Simulation summary

| compound | symmetry | system | functional | activation energy for lithium vacancy hopping [eV] |
|---|---|---|---|---|
| Li5O2Cl | Imm2, #44 | ion: Li, by: vacancy, directions: 1 | r2SCAN (on a learned potential's structures, which DFT didn't relax again where its forces were small, with any size correction from that potential's own relaxations) | 0.11 |